When Zr on the Ti site (Zr_Ti) in hafnium titanium oxide Hf2TiO6 (P42/mnm, no. 136) (1 out of 4) is calculated with HSE06, the substitution energy is -1.06 eV.
We ran r2SCAN on Zr on the Ba site (Zr_Ba) in barium lanthanum tantalum oxide Ba2LaTaO6 (R-3, no. 148) (1 out of 8) and found that its substitution energy is 3.34 eV.
When Na on the Ti site (Na_Ti) in ramsdellite TiO2 (1 out of 8) is calculated with MACE-MPA-0 (machine-learned potential), the substitution energy is 7.51 eV.
We ran PBEsol on Zn substituting for Cd in chalcopyrite CdGeAs2 (I-42d) (1 in 10) and found that its substitution energy is -0.19 eV.